Calculated properties

compound, space group, case, functional, result
wurtzite GaN, P63mc, Cd on Ga's site next to Mn on Ga's site, DFT-r2SCAN, (+/0) level relative to the valence band maximum 0.80 eV; (0/-) level relative to the valence band maximum 1.22 eV; (-/2-) level relative to the valence band maximum 2.21 eV
Ag3SbF12, P-1, "(110) face, top layer F, then F and 2 F", DFT-r2SCAN, surface energy σ 0.20 J m⁻²
BiMg2MnO6, R3, "(2-1-13) surface, ending in Bi over 2 O, from the bulk band edges", DFT-HSE06, ionization potential 4.55 eV
SrSn2O3, Pcca, "(010) face, top layer 2 Sn, then 3 O, from the bulk band edges", r2SCAN+rVV10, electron affinity χ 3.36 eV